Crystal & System & Method & Remark & Binding energy offset of the hafnium 4f7/2 photoemission peak from the substrate's own peak [eV] \\
\hline
fluorinated monoclinic HfO2(-111) with a surface F density of 18.3 × 10¹⁴ cm⁻² & surface Hf atom (bonded to 3 O, 4 F and H; 2.2 Å below the adsorbate-free surface's top heavy atom) beside intact adsorbed Si2H6, θ = 0.76 nm⁻² & PBEsol ΔSCF on r²SCAN+rVV10 geometries & its lab check passed, but had no case like this; the surface is metastable, as it has a lower form; less sure, as electrons probably drifted into a level that the hole pulls down; less sure for a transition metal in a compound & 0.88 \\